baddeleyite-type hafnium oxide, Ag interstitial defect, charge 0, spin 1/2, about C1 symmetry, nucleus: Hf with 7 O at 2.03 to 2.30 Å, 4.36 Å from the atom with the most spin
functional: PBEsol on HSE06 geometries
remark: hardly checked against measurements for such a metal; this charge is never the stable one; the orbital term is left out, and may be large; the isotropic part lacks core polarization
¹⁷⁷Hf isotropic hyperfine parameter a_iso: 42.1 MHz
axial part (A∥ − A_iso)/2 of the ¹⁷⁷Hf hyperfine tensor: 1.17 MHz